DFT results

r²SCAN on HSE06 geometries predicts that the $\mathrm{As_{Si}}$–$\mathrm{B_{Si}}$ pair in α-quartz SiO$_{2}$ (P3$_{2}$21) (charge -1, spin 1/2, about C1 symmetry, nucleus: O with 1 B at 1.49 Å and 1 As at 1.77 Å, 1.77 Å from the atom with the most spin) (remark: this charge is never the stable one; in a test radical the isotropic part was over 25% off the all-electron value) has an isotropic hyperfine interaction with the oxygen-17 nucleus of -81.6 MHz and a ¹⁷O anisotropic hfi parameter (A∥ − a)/2 of -51.7 MHz.
DD-PBE0 on HSE06 geometries predicts that C on O's site next to interstitial F in monoclinic HfO2 (P21/c) (charge 0, spin 1/2, on the O site with 3 Hf at a mean 2.08 Å, about C1 symmetry, nucleus: O with 4 Hf at 2.10 to 2.26 Å, 2.72 Å from the atom with the most spin) (remark: a lower, rearranged state exists) has an isotropic hyperfine interaction with the oxygen-17 nucleus of -16.4 MHz, a ¹⁷O anisotropic hfi parameter (A∥ − a)/2 of -3.47 MHz, a nuclear quadrupole coupling constant of ¹⁷O of -1.11 MHz and an integrated spin magnetization in the atom's Voronoi volume of 0.026 electrons.
r²SCAN on HSE06 geometries gives a vacancy of Al in alpha-Al2O3 (R-3c) (charge -1, spin 1, about C1 symmetry, nucleus: O with 4 Al at 1.85 to 2.08 Å, 2.3 Å from the atom with the most spin, mean of 2 alike) (remark: in a test radical the isotropic part was over 25% off the all-electron value) an isotropic hyperfine interaction with the oxygen-17 nucleus of -17.5 MHz and a ¹⁷O anisotropic hfi parameter (A∥ − a)/2 of -11.3 MHz.
PBEsol on HSE06 geometries gives the $\mathrm{F_{O}}$–$\mathrm{Li_{Zn}}$ pair in InGaZnO$_{4}$ (P2/m) (Ga and Zn ordered in rows, charge +1, spin 1/2, on the O site with 3 In and 1 Zn at a mean 2.12 Å, about Cs symmetry, nucleus: O with 1 Ga at 1.93 Å and 3 In at 2.20 to 2.29 Å, 2.73 Å from the atom with the most spin, mean of 2 alike) an isotropic hyperfine interaction with the oxygen-17 nucleus of 0.61 MHz, a ¹⁷O anisotropic hfi parameter (A∥ − a)/2 of -6.14 MHz, a nuclear quadrupole coupling constant of ¹⁷O of -1.81 MHz and an integrated spin magnetization in the atom's Voronoi volume of 0.036 electrons.